Calculated properties

* SnPtSe2S2, two-dimensional crystal: PBE (remark: doubtful: it includes the strain energy of another functional's geometry) energy of mixing from SnPtS4 and SnPtSe4 as such sheets 20.62 meV/atom